With r²SCAN, we obtain for SrNiZn (space group C2/m) a formation energy per atom of -0.14 eV atom⁻¹.